Simulation summary

We ran SOGGA on ZrCuSiAs [P4/nmm] and found that its volume is 16 Å³ per atom.